Computed values

With PBEsol on HSE06 geometries, we obtain for the complex formed by magnesium substituting for aluminum and boron substituting for aluminum in AlN (charge +1, spin 1, about Cs symmetry, nucleus: N with 3 Al at 1.89 to 1.92 Å, with the most spin) a ¹⁴N Fermi contact hyperfine constant of 9.34 MHz, a dipolar hyperfine coupling T of ¹⁴N (A∥ = A_iso + 2T) of 15.7 MHz, an e²Qq/h (¹⁴N) of 4.86 MHz and a Voronoi atomic spin population ρ of 0.694 electrons.